Formula; Symmetry; Functional; Result
Ca2MgNi4Ge3; P-4m2; r2SCAN meta-GGA; "n(Ni 3d) per atom summed over filled states 9.0; band center ε_3d − EF of occupied Ni states -1.91 eV; n(Ge 4s) per atom summed over filled states 1.6; band center ε_4s − EF of occupied Ge states -9.03 eV; n(Ge 4p) per atom summed over filled states 3.5; band center ε_4p − EF of occupied Ge states -3.23 eV"
Pd5Pt6Au; Immm; r2SCAN meta-GGA; "nearest-neighbour Pd–Pt distance 2.76 Å; smallest platinum–platinum separation d_min 2.76 Å; nearest-neighbour Pd–Au distance 2.77 Å"
LiGaNpCl6; P42nm; r2SCAN+U; E_f -1.76 eV atom⁻¹
Mg2VGa3; Cmcm; r2SCAN meta-GGA; "orbital-resolved DOS at EF for V 3d (eV⁻¹ per V atom) 0.99; orbital-resolved DOS at EF for Ga 4s (eV⁻¹ per Ga atom) 0.055; orbital-resolved DOS at EF for Ga 4p (eV⁻¹ per Ga atom) 0.29"
Ba3PtO4; I4/mmm; GW (G₀W₀@r2SCAN); "computed minimum direct band gap 3.25 eV; quasi-particle pole strength at the valence band top 0.75; quasiparticle weight at the conduction band minimum 0.82; computed energy gap including spin-orbit interaction 3.08 eV; computed SOC-corrected minimum direct gap 3.08 eV"
LaRhAg; Pmma; r2SCAN meta-GGA; "ε2^inter(0.5 eV) 36; ε2^inter(0.75 eV) 30; ε2^inter(1 eV) 27; ε2^inter(1.25 eV) 24; ε2^inter(1.5 eV) 27; ε2^inter(2 eV) 20"
C16H28Cl6MnN4; P-1; r2SCAN+rVV10; mean combined spin moment of each Mn atom and the polarization it induces 5 Bohr magnetons
Sc4Ru2PdGa; R-3m; r2SCAN meta-GGA; "orbital-resolved DOS at EF for Sc 3d (eV⁻¹ per Sc atom) 0.28; orbital-resolved DOS at EF for Ru 4d (eV⁻¹ per Ru atom) 0.26; orbital-resolved DOS at EF for Pd 4d (eV⁻¹ per Pd atom) 0.13; orbital-resolved DOS at EF for Ga 4s (eV⁻¹ per Ga atom) 0.036; orbital-resolved DOS at EF for Ga 4p (eV⁻¹ per Ga atom) 0.38"
NiS2O6; R3; r2SCAN+U+rVV10; largest on-site spin moment (sphere-integrated) 1.75 Bohr magnetons
Ba2MgSnS5; Cmc21; r2SCAN+rVV10; "nearest-neighbour Sn–S distance 2.37 Å; nearest-neighbour Mg–S distance 2.43 Å; nearest-neighbour Ba–S distance 3.05 Å"
Pb2Cu(BO3)2; P21/c; r2SCAN meta-GGA; "me* (DOS) 5.6 m0; CB effective density of states at room temperature 3.3e+20 cm⁻³; E(next same-spin CB) − E(lowest CB) 0.03 eV; absolute energy difference between the majority- and minority-spin conduction band edges 1.65 eV; effective mass of holes 5.3 m0; mdh* 4.7 m0"
Ta4GaSi; I422; r2SCAN meta-GGA; density of states at the Fermi level with spin-orbit coupling 0.54 per eV per atom
Ba2CaPt; Pnna; r2SCAN meta-GGA; "principal component of the electric field gradient at the barium site 5.09 ×10²¹ V/m²; Ba-site field-gradient asymmetry parameter 0.39; magnitude of the Ba quadrupole coupling constant 29.1 MHz; highest zero-field quadrupole resonance frequency of the Ba nuclei 14.9 MHz; principal component of the electric field gradient at the calcium site -3.57 ×10²¹ V/m²; Ca-site field-gradient asymmetry parameter 0.14"
Ca6Ge2NS; P21/c; r2SCAN+rVV10; "n(S 3p) per atom summed over filled states 5.4; band center ε_3p − EF of occupied S states -3.59 eV"
BaMgGeSe4; P21/m; r2SCAN + SOC; "spin-splitting energy ΔE (VB) 0.00 meV; spin-splitting parameter α of the valence band 0.00 eV Å; SOC-induced conduction-band spin splitting 0.00 meV; k-linear conduction-band spin-splitting coefficient 0.00 eV Å"
Ni2PdAsTe; P21/m; r2SCAN meta-GGA; bulk modulus K 75 GPa
CsKZn2Sb2; P-3m1; r2SCAN+rVV10; "me* (DOS) 1.1 m0; CB effective density of states at room temperature 2.7e+19 cm⁻³; energy of the next conduction band above the lowest one 0.07 eV; effective mass of holes 0.35 m0; mdh* 0.93 m0; effective valence band density of states (300 K) 2.3e+19 cm⁻³"
Ba3Ag4In2; C2/m; r2SCAN meta-GGA; average volume per atom 30.8 Å^3/atom
Ba5As2OSe; Cmc21; r2SCAN+rVV10; "principal component of the electric field gradient at the oxygen site 1.43 ×10²¹ V/m²; O-site field-gradient asymmetry parameter 0.51; magnitude of the O quadrupole coupling constant 0.883 MHz; highest zero-field quadrupole resonance frequency of the O nuclei 0.253 MHz; principal component of the electric field gradient at the selenium site 0.95 ×10²¹ V/m²; Se-site field-gradient asymmetry parameter 0.90"
Y8Sn3BiTe4; R-3m; r2SCAN+rVV10; computed energy gap including spin-orbit interaction 0.00 eV
Ba3CeS7; Imm2; r2SCAN+rVV10; E_f -1.97 eV atom⁻¹
Ba3CeAl2O8; P-3m1; r2SCAN meta-GGA; "nearest-neighbour Al–O distance 1.71 Å; nearest-neighbour Ce–O distance 2.24 Å; nearest-neighbour Ba–O distance 2.37 Å"
Rb3Pu2TiSe6; C2/m; r2SCAN+rVV10; average volume per atom 29.6 Å^3/atom
Sc2Pd9Zn; P4/mmm; r2SCAN meta-GGA; "ε2^inter(3 eV) 13; ε2^inter(5 eV) 6.6"